At the revPBE level, a nanosheet of LiSe$_{4}$Br (remark: doubtful) shows an electronic density of states near the Fermi level (within about 0.2 eV) of 0.457 states/eV per atom.
At the PBE level, a nanosheet of tungsten disulfide shows an electronic density of states near the Fermi level (within about 0.2 eV) of 0.421 states/eV per atom.